r2SCAN gives FeCoPt₃ in P2₁/m, #11 a magnetic moment of 1.3 Bohr magnetons per atom.
r2SCAN+rVV10 predicts that Cs₄YNp₃S₈ in R-3m, #166 has a magnetic moment of 0.8 Bohr magnetons per atom.